DFT results

compound, symmetry, case, method, remark, result
reaction TiBr4* + SiCl3* → TiBr3* + SiBrCl3* on Si-terminated C49-TiSi2(021) (axes a < c < b), -, -, harmonic transition-state theory on r²SCAN+rVV10//rev-vdW-DF2, "the same calculation in rev-vdW-DF2 missed its lab check on barriers; the surface itself rearranges; the path may rise further; only an estimate, as no saddle converged; further bonds break past the saddle", "log10 of the backward rate constant in s⁻¹ (300 °C, per site at unit coverages) 11.1"
amorphous 2:3:1 indium-gallium-zinc oxide, -, "Ga atom (bonded to 4 O; 2.55 Å from the defect) at interstitial H (charge +1; as a hydroxyl; nearest metals Ga at 2.6 Å, In at 2.6 Å, Ga at 2.7 Å, In at 2.8 Å and In at 3.0 Å)", r2SCAN meta-GGA, "not checked against measurements; a learned potential made the glass; without the cell's charged background, about 0.2 eV higher per unit of positive charge; with the core hole its sign may differ", initial-state Ga 1s binding-energy shift (relative to its element's mean in the defect-free film) 0.39 eV; initial-state Ga 1s binding-energy shift (relative to the same atom without the defect) 0.10 eV
aqueous-phase [Pb(NH3)2(OH)(H2O)]+, -, "distorted seesaw, singlet", B3LYP-D4/C-PCM with no outer waters, -, shortest bond length from Pb to ammonia 2.501 Å; longest bond length from Pb to ammonia 2.545 Å; bond length from Pb to hydroxide 2.244 Å; bond length from Pb to water 2.817 Å
wurtzite AlN containing 33.3 at.% scandium relative to total cations, -, "(0001) thin film under -2% biaxial strain, one quasirandom Al32Sc16N48 supercell", DFT (PBEsol), not checked against measurements, longitudinal sound speed along c at open circuit 8.93 km/s
RuAl, Pm-3m, "free-standing 1.94 nm thick (100) film, 13 atomic layers, both faces Al-terminated, 300 K, current along [011]", PBEsol on rescaled r²SCAN geometries, not checked against measurements, ballistic conductance per width (Fermi level shifted by -0.2 eV) 31.3 G₀/nm; ballistic conductance per width (Fermi level shifted by -0.1 eV) 28.9 G₀/nm; ballistic conductance per width (Fermi level shifted by +0.1 eV) 22.8 G₀/nm; ballistic conductance per width (Fermi level shifted by +0.2 eV) 19.4 G₀/nm
clean tungsten (110) surface, -, "reaction Mo(NtBu)2(NMe2)2 → Mo(NtBu)2(NMe2)* + NMe2* (Mo(NtBu)2(NMe2)2 = bis(tert-butylimido)bis(dimethylamido)molybdenum) at a full inhibitor layer of ethanol (bound by EtOH → C2H5O* + ½ H2; 6.7 per nm²), cell footprint 1.48 nm², gas pressure set to 10 Pa", transition-state theory on r²SCAN+rVV10, "not checked against measurements; a higher saddle may lie on the way; a product has no bond to the surface, and might desorb; an unconfirmed saddle; the inhibitors move aside, over an unknown barrier; with estimated vibrations", "log10 of the net rate per site in s⁻¹, ignoring competing reactions (150 °C) -46.1; log10 of the net rate per site in s⁻¹, ignoring competing reactions (250 °C) -38.6; log10 of the net rate per site in s⁻¹, ignoring competing reactions (350 °C) -33.4"
"tetragonal (P42/nmc) ZrO2 with Al on 6.25% of the cation sites, Si on 3.12% of the cation sites and compensating vacancies on 1.56% of the O sites", -, "stress-free, one quasi-random Zr29Al2SiO63 cell", r²SCAN+rVV10, "the tetragonal cell is distorted, and is tetragonal only on average", effective coordination number of O 3.0; mean bond length of O 2.084 Å
Co(tmeda)Cl2 adsorbed on Co(0001), -, tmeda: tetramethylethylenediamine, detailed balance with unit sticking on rev-vdW-DF2, "this method missed its lab check on binding energies; a bond is so stretched that an adsorbate may be little more than its pieces; some starts fell apart, so it may be short-lived", log10 of the desorption rate constant in s⁻¹ (200 °C) -13.2; log10 of the desorption rate constant in s⁻¹ (300 °C) -7.6; log10 of the desorption rate constant in s⁻¹ (400 °C) -3.7
monoclinic HfO2, P21/c, "Ca on Hf's site, net spin 0 μB at charge 0 and 1 μB at charge -1, in a metastable form at charge -1", DD-r²SCAN, one charge is never the lowest (negative U); from an extrapolated curve; such values missed their lab check, "relaxation energy (charge 0, from the geometry of charge -1) 2.92 eV"
vacuum-separated HfO2 (001) slab containing 6 cation layers and constructed from the monoclinic structure (space group P21/c), -, "2×1 cell, bare, doped with 1 Si for Hf per 53 Å² cell, dopants in the second cation layer", PBEsol on r²SCAN+rVV10 geometries, the same calculation in r2SCAN+rVV10 missed its lab check, segregation energy from the film's middle (negative if favorable) -0.423 eV per Si
Al in place of one Si atom in the top plane of the Ru/Si-terminated CsCl-type RuSi(110) surface, -, -, rev-vdW-DF2, this method missed its lab check on pure metals, "substitution energy (Al taken from solid Al, Si returned to solid Si) -0.32 eV; segregation energy (from the like site 4.2 Å deep, negative if this site is favored) 0.15 eV"
amorphous In-Ga-Zn oxide (In:Ga:Zn = 1:2:1), -, "O atom (bonded to 2 Ga and 1 Zn at 1.84 to 1.94 Å) (the higher in coupling of 2 such), defect-free, quenched sample 4", r2SCAN meta-GGA, such values missed their lab check; a learned potential made the glass, quadrupole coupling C_Q of ¹⁷O 5.46 MHz; field-gradient asymmetry η 0.57